Computed values

Compound & Symmetry & Theory & Formation energy per atom [eV per atom] \\
\hline
ordered Rb$_{1.5}$Na$_{1.5}$As & R-3m, no. 166 & hybrid DFT (HSE06) & -0.35 \\